First-principles data

At the PBEsol (partly with r2SCAN force constants) + T-matrix and Boltzmann transport level, Gd replacing Ga in wurtzite GaN [P6$_3$mc, hexagonal] (isotropic average, with 1e20 neutral defects per cm³) (remark: the same calculation in r2SCAN missed its lab check; from a small supercell, whose images affect the defect strongly) shows a 200 K lattice thermal conductivity of 125 W/m·K, a 400 K lattice thermal conductivity of 75.8 W/m·K and a 600 K lattice thermal conductivity of 55.7 W/m·K.
According to r2SCAN + Landauer transport, the Σ3 (11 11 -1)/(115)[1-10] asymmetric tilt grain boundary in fcc Rh (remark: this method missed its lab check; may include another fault beside the boundary) has a specific resistance of 0.249 fΩ m², a R̄ (incident from (11 11 $\bar{1}$) grain) of 36.1 %, a R̄ (incident from (115) grain) of 37.6 % and a Landauer G/A of 1.480 ×10¹⁵ S/m².
According to r2SCAN+rVV10, single Zn atom on free-standing ML 1H-WS$_2$ with an in-plane S divacancy, both vacancies in the top face at adjacent sites (at the saddle point for penetration through the sheet) has a deformation energy, E$_{def}$, of the 2D sheet of 5.51 eV.
According to optB88-vdW//r2SCAN+rVV10, HfCl4 adsorbed on a full inhibitor layer of trimethoxy(propyl)silane (bound by Si(nPr)(OMe)3 → SiC5H13O2* + CH3O*; 1.3 per nm²) on clean C54-TiSi$_2$(001) (in-plane cell area 1.57 nm²) (remark: not checked against measurements; the slab has a lower form) has a molecular ΔE$_{ads}$ (negative for binding) of -1.40 eV.
According to LDA, La-substituted m-phase HfO$_2$ (P21/c) with a La cation fraction of 6.25% and a compensating O-vacancy fraction of 1.56% (Hf$_{30}$La$_2$O$_{63}$ SQS supercell, one configuration, matched to the polar phase's (111) plane at -3% biaxial strain, own lowest-energy orientation) (remark: not checked against measurements) has a shortest lattice parameter of the pseudocubic cell of 5.041 Å, an intermediate axis length of the pseudocubic unit cell of 5.073 Å and a pseudocubic long-axis length of 5.215 Å.
According to PBE0-D3(BJ), the gas-phase reaction Pb(OMe)4 → Pb(OMe)3 + OMe (remark: not checked against measurements) has a ΔH$_{diss}$(298 K) of the bond of 143.3 kJ/mol and a ΔS of reaction at T = 298 K and p = 1 bar of 172 J/(mol K).
According to r²SCAN, an O vacancy in amorphous InGaZnO4 (168-atom sample no. 8) (remark: a learned potential made the glass; not checked against measurements) has an average energy across every O site after local relaxation only, relative to the most stable form found, +2 charge state of 1.68 eV and a SD of the energy distribution over all O sites, charge +2, each site only locally relaxed of 0.68 eV.
At the scalar-relativistic Hartree-Fock level, the titanium–manganese neutral-atom pair in isolation (ΔE = E$_{pair}$ − ΣE_atom, lowest electronic state identified) (remark: not checked against measurements) shows an interaction energy at a separation of 0.2 Å of 10305.0 eV, an interaction energy at a separation of 0.25 Å of 6368.3 eV, an interaction energy at a separation of 0.3 Å of 4081.8 eV, an interaction energy at a separation of 0.35 Å of 2732.1 eV, an interaction energy at a separation of 0.4 Å of 1911.1 eV and an interaction energy at a separation of 0.45 Å of 1391.7 eV.
At the rev-vdW-DF2 level, Ni adatom on freestanding monolayer 1T-ZrS$_2$ shows a ground-state charge for electron chemical potential at midgap of 0.00 e.
At the r2SCAN+rVV10 level, a top Cu atom (originally bonded to 4 Cl) carrying 1 Br (the surface has 1 Cl fewer) on CuCl$_2$(001) slab (1.67 nm² slab cell) (remark: a lower magnetic state may exist) shows a Bader charge on Cu of 0.97 e, an outward displacement Δz of the copper atom of 0.05 Å, a minimum bond length of the Cu atom to the surface of 2.27 Å and a number of bonds anchoring the copper atom to the surface that remain of 3.
At the r2SCAN+SOC + Boltzmann transport with a constant relaxation time level, cubic BaAl$_2$ [Fd$\bar{3}$m, cubic] (r2SCAN-relaxed structure) (remark: the same calculation in r2SCAN missed its lab check on Hall coefficients for a constant mean free path; the mean Hall coefficient's sign depends on the scattering that is assumed) shows an ordinary low-field Hall coefficient R$_H$ at 295 K (negative for electrons) of -0.424 ×10⁻¹⁰ m³/C.
According to PBE0-D3(BJ) on r2SCAN+rVV10 geometries, the reaction Si-C + H2 → Si-H + H-C of one molecule with one Si-C bond in a-SiC:H with 42 at.% H (modeled as Si$_{40}$C$_{44}$H$_{60}$) (typical-bond average, N = 3) (remark: the same calculation in r2SCAN+rVV10 missed its lab check on reaction energies; the glass is a bond-switching model) has a ΔE$_{rxn}$ (vs. free molecule + empty glass, negative = favourable) of 0.53 eV.
According to ωB97M-V//ωB97X-D3(BJ), Cl atom elimination from PbOCl upon gas-phase electron capture to leave the PbO⁻ anion (remark: not checked against measurements; unsure, as CCSD(T) disagrees) has a thermochemical reaction threshold ΔE(0 K) of 1.25 eV.
At the HSE06 on r2SCAN+rVV10 geometries level, a free-standing HfO$_2$ slab (parent phase: tetragonal P42/nmc, orientation: (110), cation layers: 4) (indexed with a = 3.6 Å, b = 3.6 Å, c = 5.2 Å, no adsorbates, symmetry imposed) (remark: not checked against measurements; keeps its phase only while its symmetry is held) shows a surface energy per unit area (mean of both faces) of 2.1 J/m², an energy difference E − E$_m$ (m: bulk monoclinic P21/c phase) of 1005.2 meV per cation and a vacuum-level difference ΔE$_{vac}$ between the two sides (absolute value) of 0.00 eV.
At the scalar-relativistic r2SCAN level, an isolated pair of neutral Na and Kr atoms (lowest electronic state found, relative to the separate atoms) (remark: not checked against measurements) shows an interaction energy at a separation of 0.2 Å of 7614.4 eV, an interaction energy at a separation of 0.25 Å of 4793.9 eV, an interaction energy at a separation of 0.3 Å of 3144.3 eV, an interaction energy at a separation of 0.35 Å of 2140.0 eV, an interaction energy at a separation of 0.4 Å of 1510.9 eV and an interaction energy at a separation of 0.45 Å of 1104.7 eV.
At the rev-vdW-DF2 level, Al(CH3CH(CH2)CH3)2Cp adsorbed on Al-terminated θ-CuAl2(001) shows a change in zero-point vibrational energy (ZPVE) upon adsorption of -0.08 eV, a net Bader charge of the adsorbate of -1.39 e, an adsorption-induced work function change at a coverage of one adsorbate per 1.83 nm² of -0.06 eV and a highest adsorbate normal-mode frequency (harmonic approximation) of 3086 cm-1.
According to RPBE+D4, interstitial F at the coincidence interface of Al3Sc(111) with two sheets of graphene (one solute in every 0.87 nm², 3:16 surface cells coincident, 30° twist, graphene lattice strained by 1.8% and 1.8%) (remark: the same calculation in r2SCAN missed its lab check; an idealized interface, with no sites tried inside the graphene) has a segregation-induced change in the ideal work of separation per solute atom left on the graphene side (Rice-Wang, negative = embrittling) of 3.50 eV.
According to r2SCAN+rVV10, a T-phase (P4mm) PbTiO$_3$ (001) layer between two grounded Ir (001) contacts (17 cation planes thick, ending in TiO2, fcc Ir strained to fit the film, abrupt single-domain model, planes counted from the interface that the polarization points away from) (remark: not checked against measurements) has a PDOS of cation plane 13 at the Fermi level of 0.38 per eV per cation, a PDOS of cation plane 14 at the Fermi level of 0.0059 per eV per cation, a PDOS of cation plane 15 at the Fermi level of 0.60 per eV per cation, a PDOS of cation plane 16 at the Fermi level of 0.034 per eV per cation and a PDOS of cation plane 17 at the Fermi level of 0.13 per eV per cation.
At the PBE0-D3(BJ)/SMD//B3LYP-D4 level, aqueous-phase Si–O bond cleavage by H2O in the SiF$_3$-OGe(OH)$_3$ model cluster for the oxide of SiGe (extra explicit H2O: 3, medium: pure water, mechanism: associative) (remark: this method missed its lab check) shows a ΔG(separated reactants → reactant complex) at 25 °C of 4.2 kJ/mol, a Gibbs free energy change at 25 °C from the separated reactants to transition state 1 (Si-O bond-forming step) of 21.3 kJ/mol, a G$_{rel}$ of the 1st intermediate (adduct, T = 25 °C, referenced to separated reactants) of 7.6 kJ/mol, a free energy of the hydrogen-transfer transition state TS2 with respect to the isolated reactants at 25 °C of 14.5 kJ/mol, a Gibbs free energy of the second intermediate (adduct) relative to the separated reactants at 25 °C of 2.0 kJ/mol and a Gibbs free energy change at 25 °C from the isolated reactants to the third transition state (transfer of hydrogen) of 16.6 kJ/mol.
According to harmonic transition-state theory on optB88-vdW//rev-vdW-DF2, the dissociation of adsorbed CCO into adsorbed C2 and O on Mo(321) (remark: the same calculation in rev-vdW-DF2 missed its lab check on barriers) has a log10(k$_f$/s⁻¹) at 200 °C of 10.4, a log10(k$_f$/s⁻¹) at 300 °C of 10.8, a log10(k$_f$/s⁻¹) at 400 °C of 11.1 and a lg(k$_{rev}$/s⁻¹) at 300 °C, site-normalised, unit coverages of -3.8.
At the ωB97M-V//r2SCAN+rVV10 level, Ru(EtCp)2 adsorbed on amorphous Si3N4 with 4.3 NH2 and 4.3 NH per nm² (molecular adsorbate, areal density 0.86 nm⁻²) (remark: not checked against measurements; one small patch, and a learned potential made the glass; the surface is metastable, as it has a lower form) shows an energy of adsorption, negative when adsorption is favorable of -1.06 eV.
According to GGA-PBEsol, the 180° domain wall on (110) in polar orthorhombic (Pca21) Zr0.75Hf0.25O2 (with the tetragonal pattern kept and the polar layers in register, cations ordered with one Hf in each 12-atom cell) (remark: not checked against measurements) has a domain wall formation energy per unit area of 294.3 mJ/m², a barrier for rigid one-step wall motion, O staying in its cation tetrahedron of 54.3 mJ/m² and a ΔP across the wall (O staying in its cation tetrahedron) of 108.9 μC cm⁻².
At the r2SCAN + T-matrix and Boltzmann transport level, Zn replacing C in 4H-SiC (4H structure, hexagonal C lattice site, charge-neutral, spin moment 2 μ$_B$ per defect, 1×10²⁰ defects per cm³, orientation-averaged) (remark: this method missed its lab check; leaves out scattering by the defect's spin or reorientation; may not be converged in the phonon mesh) shows a LTC at 300 K with the defect modelled solely by its mass difference ΔM of 215 W/m·K and a lattice thermal conductivity at 300 K with defect scattering from force-constant changes only of 152 W/m·K.
According to DD-RSH-CAM, As replacing O in β-Ga$_2$O$_3$ (4i lattice site, nearest-neighbour shell of 3 Ga atoms, mean separation 1.87 Å) (remark: a further charge may be stable; this method missed its lab check) has a most positive stable charge state of 5 e and a lowest charge state that is stable of -1 e.
According to RPBE//r2SCAN+rVV10, the reaction Al* + PMe3(g) → Al(PMe3)* at the added Al atom (originally bonded to 5 F) on α-AlF$_3$(01$\bar{1}$2) plus one AlF$_3$ unit (1.92 nm² slab cell) (remark: not checked against measurements; a state may be metastable) has an energy of reaction for ligand uptake of -0.30 eV.
According to rev-vdW-DF2, the reaction Ir(CH2CHCH2)3(g) + 3/2 H2(g) → Ir(s) + 9/2 C2H4(g) (remark: this method missed its lab check, putting depositions too far uphill) has a ΔE$_{elec}$ of reaction of -0.16 eV, a ΔG at 200 °C with each gas at 1 bar of -1.95 eV, a ΔG at 300 °C with each gas at 1 bar of -2.33 eV and a ΔG at 400 °C with each gas at 1 bar of -2.70 eV.
According to r²SCAN, an O atom (bonded to 2 In and 2 Zn at 2.03 to 2.18 Å) in amorphous 5:1:6 indium-gallium-zinc oxide (melt-quench model no. 3, without defects) (remark: such values missed their lab check; a learned potential made the glass) has a ¹⁷O QCC (C_Q) of 3.11 MHz and a η (EFG) of 0.26.
According to transition-state theory on ωB97M-V//r2SCAN+rVV10 with a CCSD(T) cluster correction, the reaction O-H* + SiCl4 → O-SiCl3* + HCl (first ligand exchange) on a-SiO$_2$ surface, OH coverage 4.1 nm⁻² (in-plane supercell area 1.45 nm²) (remark: r2SCAN+rVV10 missed its lab check on barriers; one patch of a glass that a learned potential made) has a decadic logarithm of the rate per available site in 1/s, from the gas phase over the barrier, at 1 Torr and 100 °C of -8.7, a decadic logarithm of the rate per available site in 1/s, from the gas phase over the barrier, at 1 Torr and 200 °C of -6.9, a decadic logarithm of the rate per available site in 1/s, from the gas phase over the barrier, at 1 Torr and 300 °C of -5.6, a decadic logarithm of the rate per available site in 1/s, from the gas phase over the barrier, at 1 Torr and 400 °C of -4.7, a log k (base 10, s⁻¹) referenced to the adsorbed state, T = 100 °C of -5.7 and a log k (base 10, s⁻¹) referenced to the adsorbed state, T = 200 °C of -2.2.
According to r2SCAN with HSE06 band edges, Ru on Ta's site in ferroelectric LiTaO3 [R3c] (remark: less sure for a partly filled d or f shell; a charge may not be stable; the host's gap is unsure) has a trap level E$_t$ − E$_v$ (+3/+2) of 1.23 eV, a trap depth E$_c$ − E$_t$ (+3/+2) of 4.20 eV, a trap level E$_t$ − E$_v$ (+2/+1) of 1.35 eV, a trap depth E$_c$ − E$_t$ (+2/+1) of 4.08 eV, a trap level E$_t$ − E$_v$ (+1/0) of 1.57 eV and a trap depth E$_c$ − E$_t$ (+1/0) of 3.86 eV.
According to rev-vdW-DF2, the band of the bend of SeH bonded to Si (one mode per cell) at the reacting site after the step H2Se(g) → SeH* + H* (at the two atoms of one dimer (bare Si and bare Si)) on otherwise Cl-terminated Si(001)-2×1 (2.4 nm² per periodic cell) (remark: not checked against measurements; the product may have lower forms) has an out-of-plane IR intensity per cell of 0.0 km/mol.
According to CCSD(T)//ωB97X-D3(BJ), the gas-phase dissociative electron attachment e⁻ + RuMeF3 → RuMeF2 + F⁻ (remark: not checked against measurements; a ground state's spin is unsure) has a thermochemical reaction threshold ΔE(0 K) of -0.13 eV.
At the transition-state theory on rev-vdW-DF2//r2SCAN+rVV10 level, tetrakis(dimethylamido)zirconium adsorbed on a full inhibitor layer of acetic acid (bound by AcOH → C2H3O2* + ½ H2; 6.7 per nm²), less one molecule per cell, on bare Cu(111) (1.48 nm² cell, gas at 10 Pa) (remark: not checked against measurements; with estimated vibrations) shows a base-10 logarithm of the equilibrium fractional coverage of the intact adsorbate at 250 °C, without reactions of -10.0.